According to DFT-PBE, the (110) facet of Li2AgAl [F-43m, cubic] (4.4 Å thick) (remark: doubtful) has a density of states within about 0.2 eV of the Fermi energy of 0.326 states/eV per atom. According to RPBE, the (100) facet of CaMnSi [P4/nmm, tetragonal] (5.9 Å thick) has a density of states within about 0.2 eV of the Fermi energy of 0.668 states/eV per atom, a degree of spin polarisation around EF of 0.34 % and a maximum site-projected spin moment of 2.560 μ_B. According to r2SCAN+D3(BJ)-ATM, the (010) facet of Al2Cu [Cmcm, orthorhombic] (17.5 Å thick) has a density of states within about 0.2 eV of the Fermi energy of 0.333 states/eV per atom. At the DFT-r2SCAN level, a sheet of 1T-PtSe2 [P-3m1] (4 layers) (remark: doubtful) shows a density of states within about 0.2 eV of the Fermi energy of 0.108 states/eV per atom. At the AM05 level, the (11-20) surface of HfMoN2 [P-6m2] (3.6 Å film) shows a density of states within about 0.2 eV of the Fermi energy of 0.689 states/eV per atom. According to DFT-PBE, a sheet of HfTaSe2Te2 [Pm] (1 layer) (remark: doubtful) has a density of states within about 0.2 eV of the Fermi energy of 0.498 states/eV per atom. According to DFT-PBE, the (10-10) facet of iron palladium [R-3m, rhombohedral] (4.7 Å thick) has a density of states within about 0.2 eV of the Fermi energy of 0.791 states/eV per atom, a degree of spin polarisation around EF of -58.63 % and a maximum site-projected spin moment of 3.011 μ_B. According to optB86b-vdW, the (110) facet of MnFePtCo [P4mm, tetragonal] (8.0 Å thick) has a density of states within about 0.2 eV of the Fermi energy of 0.896 states/eV per atom, a degree of spin polarisation around EF of -37.95 % and a maximum site-projected spin moment of 3.783 μ_B. According to WC, the (11-20) facet of LaAuGe [P63mc, hexagonal] (9.0 Å thick) (remark: doubtful) has a density of states within about 0.2 eV of the Fermi energy of 0.263 states/eV per atom. At the DFT-r2SCAN level, the (10-10) facet of titanium(II) sulfide [P63/mmc, hexagonal] (5.6 Å thick) shows a density of states within about 0.2 eV of the Fermi energy of 0.536 states/eV per atom. At the DFT-PBEsol level, the (001) facet of RuRh [C2/m, monoclinic] (18.5 Å thick) shows a density of states within about 0.2 eV of the Fermi energy of 1.326 states/eV per atom. According to DFT-PBE, the (11-20) surface of TiSnSe [P3m1] (6.7 Å film) has a density of states within about 0.2 eV of the Fermi energy of 0.762 states/eV per atom. At the DFT-PBEsol level, the (001) surface of Co2Pd [Immm] (15.8 Å film) shows a density of states within about 0.2 eV of the Fermi energy of 1.130 states/eV per atom, a degree of spin polarisation around EF of -76.16 % and a maximum site-projected spin moment of 1.980 μ_B. According to DFT-r2SCAN, the (001) facet of Hf2TiC3 [Immm, orthorhombic] (14.3 Å thick) has a density of states within about 0.2 eV of the Fermi energy of 0.235 states/eV per atom. At the optB88-vdW level, the (010) surface of NbWGeSi3 [Amm2] (9.2 Å film) shows a density of states within about 0.2 eV of the Fermi energy of 0.567 states/eV per atom. At the optB88-vdW level, the (001) surface of eta-AuSn4 [Ccce] (9.8 Å film) shows a density of states within about 0.2 eV of the Fermi energy of 0.422 states/eV per atom.